According to HSE03+SOC, SnPt2Ba2SbGe4 in Amm2, No. 38 has a V/N of 23.4 Å³ per atom.

At the SevenNet-0 (machine-learned potential) level, HgMg5O6 in P-6m2, No. 187 shows a V/N of 12.7 Å³ per atom.

According to DFT (PBEsol), Ga2YGe2 in P-3m1, No. 164 has a V/N of 20.6 Å³ per atom.

According to DFT (r2SCAN), Au3W2Nb in P4/mmm, No. 123 (remark: doubtful) has a free-carrier plasma energy in the c direction of 5.003 eV and a bulk resistivity × MFP, c direction of 16.21 10⁻¹⁶ Ω m².

According to DFT (PBEsol), ScYCS in R3m, No. 160 has a V/N of 16.5 Å³ per atom.

At the r2SCAN+D3(BJ) level, HgLiFrS2 in I-4m2, No. 119 shows a lowest zone-center optical phonon frequency (negative if imaginary) of 41.97 cm⁻¹, an ε_∞ (isotropic average) of 5.204 and a static refractive index n(0) averaged over directions of 2.281.

At the PET-OMat-S (machine-learned potential) level, AuCuInGaTe3Se in P1 shows a bulk modulus B_0 of 45 GPa.

According to DFT (r2SCAN), Al3InN3P in Pm, No. 6 has a formation energy of -0.93 eV atom⁻¹.

At the DFT (LDA) level, Ti4TaPd3 in P4/mmm shows a DOS near E_F (about ±0.2 eV) of 1.190 states/eV per atom.

According to DFT (LDA), AlGa3PAsSb2 in Pm (remark: doubtful: the gap is so narrow that the bands may be crossed or inverted) has a calculated energy band gap of 0.09 eV.

At the hybrid DFT (HSE06) level, barium hexafluorogermanate in R-3m, No. 166 (on the lattice of BaSiF6) shows a calculated energy band gap of 8.74 eV.

At the HSE12 level, Ga4P2AsSb in P3m1 shows a calculated E_g (direct) of 0.519 eV.